First-principles data

According to r2SCAN+rVV10, the reaction Hf(NEtMe)4 → Hf(NEtMe)3* + NEtMe* (Hf(NEtMe)4 = tetrakis(ethylmethylamido)hafnium) on W(110) with a (2×1) array of threefold-coordinated O adatoms at a coverage of 0.5 ML (surface cell area 1.13 nm²) (remark: crowded by its periodic images) has a Hf-N distance at the transition state (a bond that the reaction breaks) of 2.65 Å and a lower bound on the transition state's imaginary frequency of 100 cm-1.
According to GGA-PBEsol, wz-GaN with a cation-site Gd concentration of 8.33% ((0001) thin film under +1% biaxial strain, one quasirandom Ga₄₄Gd₄N₄₈ supercell) (remark: not checked against measurements) has an electromechanical coupling kt² of 4.0 %.